Computed values

Formula	Case	Functional	Remark	Result
amorphous SiO2 with 4.1 Si-CH3 per nm²	O atom (in C12H28HfO4; bonded to C and Hf, and to Si of the surface) of reacted Hf(OiPr)4 (split into C9H21HfO3 (on O) and C3H7O (on Si)), coverage 0.34 per nm²	HSE06 ΔSCF on r2SCAN+rVV10 geometries	its lab check passed, but had no case like this; one small patch, and a learned potential made the glass; other products may be lower	BE(O 1s) relative to E_vac of the surface prior to adsorption (single-line experimental calibration) 537.60 eV; ΔEB(O 1s) relative to the substrate line 0.32 eV
hydroxylated monoclinic HfO₂(-111) slab carrying 2.3 terminal OH groups, 2.3 bridging OH groups and 2.3 H₂O molecules per square nanometer of surface	O atom (in C4H10AlO; bonded to C and Al, and to Hf of the surface) of the adsorbed product of the step O-H* + AlMe2(OiPr) → O-AlMe(OiPr)* + CH4, at a coverage of 0.76/nm²	PBEsol ΔSCF on r2SCAN+rVV10 geometries	its lab check passed, but had no case like this; the product may have lower forms	BE(O 1s) relative to E_vac of the surface prior to adsorption (single-line experimental calibration) 536.61 eV; ΔEB(O 1s) relative to the substrate line 1.72 eV
hydroxylated hexagonal La₂O₃(0001) (10.0 OH/nm²)	surface O atom (bonded to O and 5 La; 3.5 Å below the adsorbate-free surface's top heavy atom) beside reacted ClF3 (split into ClF2 (on La) and F (on La)), at a coverage of 0.83/nm²	r2SCAN ΔSCF on r2SCAN+rVV10 geometries	its lab check passed, but had no case like this; one of several forms of this termination; the surface is metastable, as it has a lower form; other products may be lower; a little less sure, as it converged slowly	BE(O 1s) relative to E_vac of the surface prior to adsorption (single-line experimental calibration) 535.14 eV
amorphous InGaZnO4 with 6.9 OH per nm²	surface O atom (bonded to Ga and 2 In; 3.2 Å below the adsorbate-free surface's top heavy atom) beside the adsorbed product of the step O-H* + O-ZnEt* → (O)2Zn* + C2H6 (earlier: ZnEt2 binds at O-H and loses Et as C2H6), coverage 0.86 per nm²	r2SCAN ΔSCF on r2SCAN+rVV10 geometries	its lab check passed, but had no case like this; one small patch, and a learned potential made the glass; the surface is metastable, as it has a lower form; the product may have lower forms	BE(O 1s) relative to E_vac of the surface prior to adsorption (single-line experimental calibration) 534.30 eV; ΔEB(O 1s) relative to the substrate line -0.25 eV; O 1s core-level shift excluding final-state screening, relative to the same line of the substrate -0.18 eV; O 1s final-state shift vs. the substrate line -0.07 eV
hydroxylated (001) surface of monoclinic ZrO₂ with 7.5 bridging OH groups per nm²	O atom (in C9H21O3Ti; bonded to C and Ti; one of 2 alike) of the adsorbed product of the step O-H* + Ti(OiPr)4 → O-Ti(OiPr)3* + iPrOH, at a coverage of 0.93/nm²	r2SCAN ΔSCF on r2SCAN+rVV10 geometries	its lab check passed, but had no case like this; the product may have lower forms	BE(O 1s) relative to E_vac of the surface prior to adsorption (single-line experimental calibration) 535.81 eV; ΔEB(O 1s) relative to the substrate line 0.79 eV; O 1s core-level shift excluding final-state screening, relative to the same line of the substrate 0.28 eV; O 1s final-state shift vs. the substrate line 0.51 eV
clean GaN(10-10)	O atom (bonded to C) of intact adsorbed CO, at a coverage of 1.01/nm²	r2SCAN ΔSCF on r2SCAN+rVV10 geometries	its lab check passed, but had no case like this	BE(O 1s) relative to E_vac of the surface prior to adsorption (single-line experimental calibration) 535.91 eV
(3OH + H₂O)/AlN(0001) with one adsorbate on each top-layer Al	O atom (in a molecule with no bond to the surface; bonded to 3 H; donating 3 H bonds to O) of intact adsorbed H2O, at a coverage of 1.00/nm²	PBEsol ΔSCF on r2SCAN+rVV10 geometries	its lab check passed, but had no case like this; the slab has an unscreened polarization field; the surface is metastable, as it has a lower form; the slab's own field lowers the top's lines by roughly 0.55 eV against the substrate's	BE(O 1s) relative to E_vac of the surface prior to adsorption (single-line experimental calibration) 538.02 eV
Ir(111) with a quarter monolayer of O adsorbed at fcc hollows in a (2×2) pattern	O atom (in C4CrO4; bonded to C; one of 3 alike) of reacted Cr(CO)6 (split into C4CrO4 (on Ir), CO2 (with O from the slab, with no bond to the surface) and CO (on Ir)), at a coverage of 0.98/nm²	PBEsol ΔSCF on r2SCAN+rVV10 geometries	its lab check passed, but had no case like this; other products may be lower	O 1s binding energy (referenced to the Fermi level, calibrated to one measured line) 532.06 eV